First-principles data

According to HSE06, the complex formed by N-site C and N-site C in h-BN (at the measured lattice, charge +1, spin 1/2, about C2v symmetry, nucleus: B with 3 N at 1.44 Å, 3.9 Å from the atom with the most spin) (remark: in a test radical the isotropic part was over 25% off the all-electron value) has a smallest-magnitude principal value of the ¹¹B hyperfine tensor of -2.56 MHz, a middle ¹¹B hyperfine tensor eigenvalue (ordered by magnitude) of -4.76 MHz, a principal ¹¹B hyperfine coupling constant with the largest absolute value of -5.11 MHz and a core-polarization correction to the ¹¹B Fermi-contact hyperfine coupling of 0.60 MHz.